HISS predicts that a silicon vacancy (V_Si) in the vicinity of the Si(111)-SiO2 interface (0.9 Å into the Si from interface 1, at a site bonded to 1 O + 3 Si) (remark: one site in one model; shallow levels aren't counted; probably a metastable form) has a stable defect charge at the n-type limit of the Si gap (E_F = E_CBM) of -1 e.